Simulation summary

The reaction [C7H17NO2Si]H* + MoO2Cl2 → [C7H17NO2Si]MoO2Cl* + HCl at a full inhibitor layer of (3-aminopropyl)triethoxysilane (bound by APTES + H* → SiC7H18NO2* + C2H6O; 1.4 per nm²) on a-SiO2 (4.1 OH/nm²) (10 Pa gas pressure, 1.45 nm² cell) was studied in transition-state theory on r2SCAN+rVV10 (remark: not checked against measurements; one patch of a glass that a learned potential made; the slab has a lower form; with estimated vibrations), where its log10 A (s⁻¹), reaction from the adsorbed state, 400 °C equals 14.5 and its lg(k/s⁻¹) for the reaction starting from the adsorbed state, 400 °C equals 5.1.
Within transition-state theory on r2SCAN+rVV10, the reaction N-H* + MoCl5 → N-MoCl4* + HCl at a full inhibitor layer of CF3C2H4SH (bound by CF3C2H4SH + NH2* → C3H4SF3* + NH3; 3.4 per nm²) on amorphous Si3N4 with 4.3 NH2 and 4.3 NH per 100 Å² of surface (10 Pa gas pressure, 1.16 nm² cell) (remark: not checked against measurements; from a constrained structure, not a true saddle; its edge-sharing tetrahedra may be unusually reactive; one patch of a glass that a learned potential made; the slab has a lower form; with estimated vibrations) is found to have a log10 A (s⁻¹), reaction from the adsorbed state, 400 °C of 10.7 and a lg(k/s⁻¹) for the reaction starting from the adsorbed state, 400 °C of 0.9.
The reaction PCl3 → PCl2* + Cl* on Ge(100)-(2×1) with H-Ge-Ge-H surface dimers (one H per dimer atom) (10 Pa gas pressure, 1.28 nm² cell) was studied in transition-state theory on r2SCAN+rVV10 (remark: this method missed its lab check on sticking probabilities; a lower path may exist; a structure isn't fully relaxed; other bonds change too; the saddle may be that of another motion; with estimated vibrations), where its log10 A (s⁻¹), reaction from the adsorbed state, 250 °C equals 12.8 and its lg(k/s⁻¹) for the reaction starting from the adsorbed state, 250 °C equals -7.3.
Within transition-state theory on r2SCAN+rVV10, the reaction O-[C3H9Si]* + MoCl5 → O-MoCl4* + [C3H9Si]Cl at a full inhibitor layer of (dimethylamino)trimethylsilane (bound by SiMe3(NMe2) + H* → SiC3H9* + C2H7N; 2.7 per nm²), less one molecule per cell, on W native oxide, modeled as a-WO3 with 4.1 OH/nm² (10 Pa gas pressure, 1.46 nm² cell) (remark: not checked against measurements; an unconfirmed saddle; one patch of a glass that a learned potential made; with estimated vibrations) is found to have a log10 A (s⁻¹), reaction from the adsorbed state, 400 °C of 13.2 and a lg(k/s⁻¹) for the reaction starting from the adsorbed state, 400 °C of -6.7.
Within transition-state theory on r2SCAN+rVV10, the reaction Si-H* + MoO2Br2 → Si-(MoO2Br2·H)* on Si(100)-(2×1) with H-Si-Si-H surface dimers (one H per dimer atom) (10 Pa gas pressure, 1.18 nm² cell) (remark: this method missed its lab check on sticking probabilities; with estimated vibrations) is found to have a log10 A (s⁻¹), reaction from the adsorbed state, 250 °C of 12.2 and a lg(k/s⁻¹) for the reaction starting from the adsorbed state, 250 °C of 5.0.
Within transition-state theory on r2SCAN+rVV10, the reaction Mo(CO)5* + H2 → MoH(CO)5* + H* (with that H on an atom that held the fragment) on TiN(111), with a full layer of O in the places of the next N, and H on one O in three, carrying the product of Mo(CO)6 → Mo(CO)5* + CO (0.93 nm² cell, gas at 10 Pa) (remark: not checked against measurements; the precursor's own reaction is doubtful; the saddle may be that of another motion; with estimated vibrations) is found to have a log10 A (s⁻¹), reaction from the adsorbed state, 250 °C of 14.2 and a lg(k/s⁻¹) for the reaction starting from the adsorbed state, 250 °C of 5.7.
The reaction [C8H17S]* + Ru(tmm)(CO)3 → [C8H17S]Ru(tmm)(CO)2* + CO (Ru(tmm)(CO)3 = tricarbonyl(trimethylenemethane)ruthenium) at a full inhibitor layer of 1-octanethiol (bound by OctSH → C8H17S* + ½ H2; 6.1 per nm²) on bare Cu(111) (1.48 nm² cell, gas at 10 Pa) was studied in transition-state theory on r2SCAN+rVV10 (remark: not checked against measurements; from a constrained structure, not a true saddle; with estimated vibrations), where its log10 A (s⁻¹), reaction from the adsorbed state, 250 °C equals 13.0 and its lg(k/s⁻¹) for the reaction starting from the adsorbed state, 250 °C equals -76.5.
The reaction Hf(NMe2)4 → Hf(NMe2)3* + NMe2* (Hf(NMe2)4 = tetrakis(dimethylamido)hafnium) at a full inhibitor layer of pyridine (bound by pyridine → C5H4N* + ½ H2; 4.6 per nm²) on clean Mo(110) (10 Pa gas pressure, 1.54 nm² cell) was studied in transition-state theory on r2SCAN+rVV10 (remark: not checked against measurements; a higher saddle may lie on the way; with estimated vibrations), where its log10 A (s⁻¹), reaction from the adsorbed state, 250 °C equals 9.0 and its lg(k/s⁻¹) for the reaction starting from the adsorbed state, 250 °C equals -25.8.
Within transition-state theory on r2SCAN+rVV10, the reaction MoOCl4 → MoOCl3* + Cl* at a full inhibitor layer of aniline (bound by aniline → C6H6N* + ½ H2; 2.0 per nm²), less one molecule per cell, on bare W(110) (1.48 nm² cell, gas at 10 Pa) (remark: not checked against measurements; with estimated vibrations) is found to have a log10 A (s⁻¹), reaction from the adsorbed state, 400 °C of 13.2 and a lg(k/s⁻¹) for the reaction starting from the adsorbed state, 400 °C of 11.0.
Within transition-state theory on r2SCAN+rVV10, the reaction O-H* + HfCl4 → O-HfCl3* + HCl at a full inhibitor layer of aniline (bound by aniline + OH* → C6H6N* + H2O; 4.5 per nm²) on amorphous Al2O3 with 7.2 OH per nm² (1.11 nm² cell, gas at 10 Pa) (remark: not checked against measurements; from a constrained structure, not a true saddle; one patch of a glass that a learned potential made; other bonds change too; the slab has a lower form; with estimated vibrations) is found to have a log10 A (s⁻¹), reaction from the adsorbed state, 250 °C of 12.5 and a lg(k/s⁻¹) for the reaction starting from the adsorbed state, 250 °C of -35.6.
The reaction O-[C4H12NSi]* + MoO2Cl2 → O-MoOCl2(O[C4H12NSi])* at a full inhibitor layer of bis(dimethylamino)dimethylsilane (bound by SiMe2(NMe2)2 + H* → SiC4H12N* + C2H7N; 2.3 per nm²) on hydroxylated monoclinic ZrO2(-111) with 4.5 bridging OH nm⁻² (10 Pa gas pressure, 1.33 nm² cell) was studied in transition-state theory on r2SCAN+rVV10 (remark: not checked against measurements; from a constrained structure, not a true saddle; the reference layer relaxed to a lower form; the top may be a constrained point on the way into the layer; with estimated vibrations), where its log10 A (s⁻¹), reaction from the adsorbed state, 400 °C equals 12.2 and its lg(k/s⁻¹) for the reaction starting from the adsorbed state, 400 °C equals -0.9.
The reaction Ru(tmm)(CO)3 → C7H5O3Ru* + H* (by C-H scission; Ru(tmm)(CO)3 = tricarbonyl(trimethylenemethane)ruthenium) at a full inhibitor layer of ethanol (bound by EtOH → C2H5O* + ½ H2; 5.7 per nm²), less one molecule per cell, on clean Ru(0001) (10 Pa gas pressure, 1.57 nm² cell) was studied in transition-state theory on r2SCAN+rVV10 (remark: not checked against measurements; the inhibitors move aside, over an unknown barrier; with estimated vibrations), where its log10 A (s⁻¹), reaction from the adsorbed state, 250 °C equals 12.5 and its lg(k/s⁻¹) for the reaction starting from the adsorbed state, 250 °C equals 7.6.